Computed values

With a collision-limit estimate on PBE0-D3(BJ), we obtain for the gas-phase reaction InHF2 → InF2 + H (remark: not checked against measurements) an upper limit of log10 k∞ (k∞ in s⁻¹) at 200 °C of -13.8, an upper limit of log10 k∞ (k∞ in s⁻¹) at 300 °C of -8.5 and an upper limit of log10 k∞ (k∞ in s⁻¹) at 400 °C of -4.8. Calculations on an O atom (bonded to 1 In and 3 Zn; 2.84 Å from the defect) at interstitial H (charge +1; as a hydroxyl; nearest metals Zn at 2.4 Å, Zn at 2.4 Å, Zn at 2.4 Å, In at 2.5 Å and In at 2.7 Å) in amorphous In-Zn oxide (In:Zn = 1:3) with HSE06 on r²SCAN geometries (remark: such values missed their lab check; a learned potential made the glass) yield a C_Q (e²qQ/h) of ¹⁷O of 2.04 MHz. With r2SCAN, we obtain for the a fault with a vector of about [0.44 -0.38 0.5], which began as the Al-rich antiphase boundary on (2 1 0) with displacement vector 1/2[1 -1 1] in CsCl-type RhAl (remark: not checked against measurements; it slid to another displacement vector as it relaxed) an antiphase boundary energy at the chemical potential of elemental Al of 0.675 J m-2. Experimentally, AlY (Pm-3m) has a = 3.754 Å (CsCl type, 298 K). Calculations on AlY (No. 221) with RPBE yield a lattice constant a of 3.636 Å.